## Y3CoZn2 [P4/mmm]
DFT (r2SCAN) results
volume per atom: 21.6 Å3/atom

## P2Te3 [C2/m]
rev-vdW-DF2 results
remark: doubtful: it relaxed to a cell whose proportions differ from the given one's by over 8%
formation energy from the elements: 0.15 eV/atom

## Ba2MnNbO6 [Fm-3m], alternating spin-up and spin-down (001) planes
r²SCAN+rVV10 results
remark: doubtful: it includes the strain energy of another functional's geometry
E − E_FM (FM-initialized reference): -70.67 meV per Mn atom

## MnFeGe2 [P4/mmm]
PET-OMat-S (machine-learned potential) results
remark: without LO-TO splitting
highest Γ-point phonon frequency: 278 cm^-1

## Pb3P2Se6 [P-3], +1% uniaxial deformation along [1-100]
SevenNet-l3i5 (machine-learned potential) results
E(ε) − E(0): 0.187 meV/atom
axial stress under uniaxial loading (tensile positive): 0.207 GPa

## Hg3S2Se [R3m]
MACE-MPA-0 (machine-learned potential) results
formation energy from the elements: -0.16 eV/atom

## NbRu4Mo5 [P4/mmm]
PET-OMat-S (machine-learned potential) results
min. optical phonon freq. at Γ (imag. as negative): 20.45 cm^-1

## C3H3BrO2 [Cmc21], under 1 GPa
r²SCAN+D3(BJ) results
average electron effective mass: 3.00 mₑ

## CaSn2Se3 [P-3m1]
SevenNet-0 (machine-learned potential) results
elastic stiffness c44: 33.66 GPa
Voigt-Reuss-Hill Poisson ratio ν_VRH: 0.309
longitudinal sound speed in the polycrystalline material: 3.917 km s⁻¹
polycrystalline shear wave velocity: 2.060 km s⁻¹
elastic Debye temperature θ_D: 227.0 K

## Ti6Si2BC [C2/m], -1% (001) biaxial strain
MACE-MPA-0 (machine-learned potential) results
volume per atom: 13.5 Å3/atom

## RuRh8 [I4/mmm], +2% biaxial strain in the (001) plane
DFT (r2SCAN) results
density of electronic states g(E) within roughly 0.2 eV on either side of the Fermi level: 1.115 states/eV per atom
mean in-plane stress σ_∥ (positive = tensile): 8.669 GPa

## AuCuFe2O4 [P-6m2], +2.4% biaxial strain in the (0001) plane
DFT (r2SCAN) results
unit cell dimension a: 3.104 angstrom
c lattice constant: 11.77 angstrom
mass per unit volume: 7.375 g/cm3
average distance from each atom to its closest neighbor: 1.965 angstrom
shortest Au nearest-neighbour distance: 2.048 angstrom
longest center-to-vertex distance in the Au coordination polyhedron: 2.048 angstrom

## PdTe2Br6 [P-1]
HSEsol results
computed min. direct gap: 2.443 eV
hole conductivity effective mass (directional harmonic mean): 1.488 mₑ

## LiY2Cu2 [P4/mbm]
PET-OMat-S (machine-learned potential) results
formation energy from the elements: -0.18 eV/atom

## Hf3Zr2TiCu6 [Cmm2]
hybrid DFT (HSE06) results
computed band gap: 0.00 eV

## Au2CuAsO4 [P1]
DFT-PBEsol results
volume per atom: 14.5 Å3/atom

## Fe5Co3NiPd [Cm], -0.75% uniaxial deformation along [010]
DFT-PBEsol results
longest center-to-vertex distance in the Pd coordination polyhedron: 2.840 angstrom
mean ε_trans: 0.297 %

## Sr2YTaO6 [P21/c], at 4 GPa
DFT (r2SCAN) results
remark: doubtful
hole conductivity effective mass (directional harmonic mean): 3.595 mₑ

## CaMnCl4 [P2/m]
hybrid DFT (HSE06) results
largest single-site spin moment (m_max): 4.582 μB

## YSn2 [Cmcm], -1.2% biaxial strain in the (001) plane
PET-MAD-S 1.6 (machine-learned potential) results
E(ε) − E(0): 2.422 meV/atom
mean in-plane stress σ_∥ (positive = tensile): -1.230 GPa

## AgScSe2 [P42/m]
SevenNet-0 (machine-learned potential) results
volume per atom: 33.3 Å3/atom

## Mo5Co [C2/m]
r²SCAN+rVV10 results
computed band gap: 0.00 eV

## NaScAsH [P63mc]
DFT-PBEsol results
hole conductivity effective mass (directional harmonic mean): 0.325 mₑ
Hill shear modulus: 22.17 GPa
polycrystalline Young's modulus (Hill): 57.00 GPa
elastic stiffness c11: 87.66 GPa
elastic stiffness c12: 51.58 GPa

## Rb3K2LiAs2 [R-3m], constrained to the Rb3K2LiSb2 lattice
hybrid DFT (HSE06) results
computed min. direct gap: 0.763 eV
Hill shear modulus: 4.41 GPa
polycrystalline Young's modulus (Hill): 11.02 GPa
elastic stiffness c11: 16.75 GPa
elastic stiffness c12: 6.58 GPa
elastic stiffness c13: 2.23 GPa